Computed values

crystal	space group	theory	remark	energy of mixing from InGaAl2P4 and InGaSb2P4 in the Amm2 structure [meV/atom]
AlGaInP4Sb	Pm, monoclinic	HSE06 hybrid DFT	doubtful: the cell and its end members may not have kept one structure	62.73